W3Fe3C [Fd-3m] by GGA-PBE → calculated band gap on the k-point mesh, which may exceed the true gap (0 if below 0.1 eV) 0.00 eV
KSrVO₄ (potassium strontium vanadate) [P2₁2₁2₁] by r²SCAN → calculated band gap on the k-point mesh, which may exceed the true gap (0 if below 0.1 eV) 3.93 eV
La₂MnO₄ [P4₂/ncm] by r²SCAN → calculated band gap on the k-point mesh, which may exceed the true gap (0 if below 0.1 eV) 0.81 eV
Li₃Ti₂VO₆ [C2/m] by PBE+U → calculated band gap on the k-point mesh, which may exceed the true gap (0 if below 0.1 eV) 0.00 eV
Y₂Cr₂Al₂O₉ [Pbam] by r²SCAN → calculated band gap on the k-point mesh, which may exceed the true gap (0 if below 0.1 eV) 2.64 eV
Rh₃CoO₆ [Amm2] by r²SCAN → calculated band gap on the k-point mesh, which may exceed the true gap (0 if below 0.1 eV) 0.00 eV
ErNdFe₁₂P₇ [P6̄] by GGA-PBE (remark: 4f levels left out) → calculated band gap on the k-point mesh, which may exceed the true gap (0 if below 0.1 eV) 0.00 eV
Gd3Co11Si4 [P6/mmm] by PBE+U → calculated band gap on the k-point mesh, which may exceed the true gap (0 if below 0.1 eV) 0.00 eV
Co₅AgF₁₂ [Cmmm] by r²SCAN → calculated band gap on the k-point mesh, which may exceed the true gap (0 if below 0.1 eV) 0.00 eV
Sr₅Mn₂SbO₁₀ [I4/mmm] by r²SCAN → calculated band gap on the k-point mesh, which may exceed the true gap (0 if below 0.1 eV) 0.00 eV
LuCr₃B₄O₁₂ [R32] by r²SCAN → calculated band gap on the k-point mesh, which may exceed the true gap (0 if below 0.1 eV) 2.60 eV
KBi5V4O18 [Cm] by PBE+U → calculated band gap on the k-point mesh, which may exceed the true gap (0 if below 0.1 eV) 1.67 eV